Computed values

Formula; Space group; System; Method; Remark; Result
α-cristobalite SiO2(101) with 4.9 single silanols per nm²; -; "band of the O-H stretch of weakly hydrogen-bonded OH bonded to Si (the higher in wavenumber of 2 such; 2 modes per cell) at the reacting site before the step O-H* + SiMe2(NMe2)2 → O-SiMe2(NMe2)* + HNMe2, 1.6 nm² cell"; r²SCAN+rVV10; -; "mean bond length ⟨r⟩ of the stretching bonds 0.964 Å; Cartesian force constant of the bonded pair projected onto the bond axis 48.9 eV/Å²; H···O hydrogen-bond length 2.55 Å"
elementary step CH3OH(ad) → CH2OH(ad) + H(ad) on acac-modified Mo(110) (ligand density 2.3 nm⁻²); -; 1.75 nm² cell, acac: acetylacetonate; harmonic transition-state theory on rev-vdW-DF2; "this method missed its lab check on clean surfaces' barriers; the layer has a lower arrangement that the search missed; the barrier may be too high, as the path starts above the reactants' lowest state"; "200 °C forward rate constant, log10(k/s⁻¹) 2.5; 300 °C forward rate constant, log10(k/s⁻¹) 4.3; 400 °C forward rate constant, log10(k/s⁻¹) 5.6; log10 of the site-normalized backward rate constant in s⁻¹ at unit coverages, 300 °C 2.1"
CH2CHCH(ads) → CHCHCH(ads) + H(ads) on Al/Cu-terminated η2-CuAl(001) in the b < c < a axis setting; -; -; harmonic transition-state theory on r²SCAN+rVV10//rev-vdW-DF2; the same calculation in rev-vdW-DF2 missed its lab check on barriers; "200 °C forward rate constant, log10(k/s⁻¹) 1.6; 300 °C forward rate constant, log10(k/s⁻¹) 3.5; 400 °C forward rate constant, log10(k/s⁻¹) 4.9; log10 of the site-normalized backward rate constant in s⁻¹ at unit coverages, 300 °C 5.5"
HfO2(-111) (monoclinic, hydroxylated, 2.3 terminal OH nm⁻² + 2.3 bridging OH nm⁻²); -; Ta atom (bonded to 5 F, and to 2 O of the surface) of intact adsorbed TaF5, coverage 0.76 per nm²; r²SCAN ΔSCF on r²SCAN+rVV10 geometries; "its lab check passed, but had no case like this; partly dissociated, with a bond stretched by over 18%; its calibration, in a metal, may not carry over; a bond of the surface opens; less sure for a transition metal in a compound"; binding energy Eb of the tantalum 4f7/2 level with respect to the vacuum level of the surface without adsorbates (calibrated to one measured line) 32.81 eV
4H-SiC; P63mc; C vacancy complexed with a Sc-for-Si substitution, on the hexagonal site of C and the quasi-cubic site of Si, net spin 0 μB at charge +1 and 1 μB at charge 0; r2SCAN meta-GGA; such energies were too low in their lab check; "vertical emission energy for radiative electron capture at charge state +1 1.04 eV; vertical excitation energy from the defect level to the CBM, initial charge state 0 1.92 eV; Eem for hole capture at q = 0 (vertical, if radiative) 0.69 eV; vertical excitation energy from the VBM to the defect level, initial charge state +1 1.57 eV"
OH/NH-terminated β-Si3N4(0001) (6.0 OH/nm², 6.0 NH/nm²); -; etch step (*N)2(*NH)Si(OH) + HF(g) + HF(g) → (*N)(*NH)SiF(OH) + *NH + HF(g) (HF breaking the Si-N back bond (to *N), with a second HF as the proton's relay), 1.50 nm² cell; transition-state theory on HSE06-D3(BJ)//r²SCAN+rVV10 with a ωB97M-V cluster correction; "r2SCAN+rVV10 missed its lab check on barriers; a higher saddle may lie on the way; the saddle may be that of another motion; the surface is metastable, as it has a lower form"; "base-10 logarithm of the first-order rate constant in s⁻¹ for reaction of the adsorbed reactant at 25 °C -10.3; base-10 logarithm of the first-order rate constant in s⁻¹ for reaction of the adsorbed reactant at 250 °C -0.6; base-10 logarithm of the first-order rate constant in s⁻¹ for reaction of the adsorbed reactant at 600 °C 4.6"
Nb substituted for one Ti atom 0.2 Å below the TiN(100) surface; -; -; rev-vdW-DF2; -; "h_Nb above the clean-surface top atomic plane -0.16 Å; off-center displacement of Nb 0.01 Å; shortest Nb–N distance 2.02 Å; shortest Nb–Ti distance 2.94 Å; q_Bader(Nb) 1.82 e; largest host-lattice atomic displacement u_max 0.05 Å"
the reaction H2O* → OH* + H* on Rh(211) precovered with 1.7 (MeCp) per nm²; -; 1.78 nm² cell; harmonic transition-state theory on rev-vdW-DF2; "this method missed its lab check on clean surfaces' barriers; the layer has a lower arrangement that the search missed; counts from the reactant's rearranged layer"; log10 of the site-normalized backward rate constant in s⁻¹ at unit coverages, 300 °C 2.2
reaction Al(CH3CH(CH2)CH3)3* → Al(CH3CH(CH2)CH3)2* + CH3CH(CH2)CH3* on Al/Ni-terminated NiAl(110) precovered with 2.4 Me-amd per nm²; -; 1.64 nm² cell, Me-amd: N,N'-dimethylacetamidinate; harmonic transition-state theory on optB88-vdW//rev-vdW-DF2; "the same calculation in rev-vdW-DF2 missed its lab check on clean surfaces' barriers; it may split as it lands; the layer rearranges into a higher form than its reference, and a lower one may exist; may be too fast, as any rise to the separated fragments isn't counted"; "200 °C forward rate constant, log10(k/s⁻¹) -0.4; 300 °C forward rate constant, log10(k/s⁻¹) 1.3; 400 °C forward rate constant, log10(k/s⁻¹) 2.5"
zinc-blende InP; F-43m; P-on-In antisite complexed with a N-for-P substitution, charge +1, spin 1/2, about C3v symmetry, nucleus: P with 3 P at 2.26 Å, part of the defect, 3.23 Å from the atom with the most spin; HSE06 hybrid DFT; "this charge is never the stable one; the isotropic part lacks core polarization"; "weakest principal phosphorus-31 hyperfine coupling 355 MHz; median-magnitude eigenvalue of A(³¹P) 355 MHz; strongest principal phosphorus-31 hyperfine coupling 404 MHz"
adsorbate-free Cu(111); -; "O atom (bonded to C and Ge, and to Cu of the surface; O-C 1.42 Å, O-Ge 2.03 Å, O-surface Cu 1.99 Å; one of 2 alike) of intact adsorbed Ge(OMe)4, coverage 1.14 per nm²"; r²SCAN+rVV10; at best metastable, as a reacted form is lower; vertical offset Δz from the highest non-H atom of the pre-adsorption surface 2.1 Å
amorphous InGaZnO4 with 6.9 OH/nm²; -; band of the O-H stretch of OH bonded to Ga (one mode per cell) at the reacting site before the step O-H* + SiMe3(NMe2) → O-SiMe3* + HNMe2, 1.2 nm² cell; DFT (PBEsol); "such values missed their lab check in r2SCAN+rVV10; one small patch, and a learned potential made the glass"; wave number (harmonic) 3717 cm⁻¹
I adatom on Si-precovered tetragonal WSi2(112) (Si termination plus 14.5 Si adatoms/nm²); -; 1.24 nm² cell; r²SCAN+rVV10//rev-vdW-DF2; "the same calculation in rev-vdW-DF2 missed its lab check on clean surfaces; the search may have missed a lower arrangement of the layer"; "adsorption energy E_ads (negative = bound) -2.90 eV; coverage-induced change in adsorption energy from the clean surface (positive if weaker) -0.06 eV"
glassy GeS2; -; reaction Ge-S + NH3 → Ge-NH2 + H-S of one molecule with one Ge-S bond, at one 2.14 Å bond picked for a low transition state, with the attacked Ge bonded to 3 S, and the leaving S to 2 Ge at an angle of 100° to the bond; r²SCAN+rVV10; "a learned potential made the glass; the attacked bond doesn't fully break"; "ZPE correction to the barrier measured from the separated reactants (free gas and empty glass) -0.05 eV; ΔE_ZPE for the reaction (starting from the free gas and the empty glass) 0.00 eV"
amorphous In-Zn-O with In:Zn = 1:2; -; O atom (neighbours Zn at 1.97 Å (which has 4 O), Zn at 1.99 Å (4 O), Zn at 2.09 Å (4 O), In at 2.16 Å (5 O)), defect-free, quenched sample 4, 1 eV broadening, energy scale calibrated to ZnO's measured peak; r²SCAN with a full core hole; "such values missed their lab check; a learned potential made the glass"; "X-ray absorption onset E_onset at the O K edge (0.25 Mb criterion) 531.59 eV; centroid energy of the O K-edge absorption spectrum between 528 and 548 eV 538.39 eV; energy position of peak 1 of 2 in the O K-edge X-ray absorption near-edge structure 535.1 eV; O K-edge NEXAFS peak energy (2nd peak out of 2) 537.8 eV"
the reaction SiHCl3* → SiCl3* + H* on Si-terminated CoSi2(111) precovered with 16.1 Si per nm²; -; 1.12 nm² cell; r²SCAN+rVV10//rev-vdW-DF2; the same calculation in rev-vdW-DF2 missed its lab check on clean surfaces' barriers; "forward activation barrier from the adsorbed reactant 0.62 eV; transition-state energy relative to the gas-phase reactant 0.25 eV; TS energy shift, covered minus clean surface, gas-referenced 0.12 eV"